Calculated properties

compound & system & theory & metastable transition level above valence band (+3/+2) [eV] & metastable transition level below conduction band (+3/+2) [eV] & metastable transition level above valence band (+2/+1) [eV] & metastable transition level below conduction band (+2/+1) [eV] & metastable transition level above valence band (+1/0) [eV] & metastable transition level below conduction band (+1/0) [eV] \\
\hline
baddeleyite-type hafnium oxide & $\mathrm{N_{O}}$-$\mathrm{Nb_{Hf}}$ & DFT-HSE06 & 1.48 & 4.21 & 1.38 & 4.30 & 1.17 & 4.52 \\